Calculated properties

Ga12K11CsH12 in C2/m (close pair) was studied in r2SCAN, where its minimum distance between the two cesium atoms equals 3.663 Å.